## gaseous Rh(chd), name: (1,3-cyclohexadiene)rhodium
G0W0@ωB97X-D3(BJ)//ωB97X-D3(BJ) results
remark: not checked against measurements
binding energy of occupied level 7 (counted from the highest, with levels of like energy grouped): 8.3 eV
binding energy of occupied level 8 (counted from the highest, with levels of like energy grouped): 9.0 eV
binding energy of occupied level 9 (counted from the highest, with levels of like energy grouped): 9.8 eV
binding energy of occupied level 10 (counted from the highest, with levels of like energy grouped): 11.1 eV
binding energy of occupied level 11 (counted from the highest, with levels of like energy grouped): 11.8 eV
binding energy of occupied level 12 (counted from the highest, with levels of like energy grouped): 11.8 eV

## α-Al2O3(0001) after hydroxylation, with 5.1 OH/nm² in terminal and 5.1 OH/nm² in bridging positions, C atom (bonded to 3 H and C; 1.8 Å above the adsorbate-free surface's top heavy atom) of intact adsorbed acetylacetone (enol), adsorbed at a surface density of 0.73 × 10¹⁴ per cm²
PBEsol ΔSCF on r²SCAN+rVV10 geometries results
remark: a bond of the surface opens
core-level C 1s binding energy (from the vacuum level of the adsorbate-free surface, calibrated to one measured line): 291.21 eV